compound; space group; method; result
C14H17N3O4S; P-1; r2SCAN+rVV10; "mean Bader basin volume (C) 9.0 Å³; mean Bader basin volume (H) 5.6 Å³; mean Bader basin volume (O) 15.6 Å³; mean Bader basin volume (N) 13.9 Å³; mean Bader basin volume (S) 30.6 Å³"
ZrRuAl; Cmcm; r2SCAN; "mean Bader basin volume (Zr) 14.5 Å³; mean Bader basin volume (Ru) 27.4 Å³; mean Bader basin volume (Al) 9.5 Å³"
NaTaO3; #63; r2SCAN; "mean Bader basin volume (Na) 8.1 Å³; mean Bader basin volume (Ta) 8.9 Å³; mean Bader basin volume (O) 13.9 Å³"
LaSi2P6; #36; r2SCAN; "mean Bader basin volume (La) 22.1 Å³; mean Bader basin volume (Si) 8.7 Å³; mean Bader basin volume (P) 24.9 Å³"
W2MnFe3; P63/mmc; r2SCAN; "mean Bader basin volume (W) 15.8 Å³; mean Bader basin volume (Mn) 10.5 Å³; mean Bader basin volume (Fe) 11.1 Å³"
NaNbS6; #9; r2SCAN; "mean Bader basin volume (Na) 10.2 Å³; mean Bader basin volume (Nb) 11.6 Å³; mean Bader basin volume (S) 25.2 Å³"
Ta4MnFe3; #123; r2SCAN; "mean Bader basin volume (Ta) 14.6 Å³; mean Bader basin volume (Mn) 13.8 Å³; mean Bader basin volume (Fe) 14.0 Å³"
RbAgCeBr5; #15; r2SCAN+U; "mean Bader basin volume (Rb) 31.2 Å³; mean Bader basin volume (Ag) 25.2 Å³; mean Bader basin volume (Ce) 21.2 Å³; mean Bader basin volume (Br) 43.3 Å³"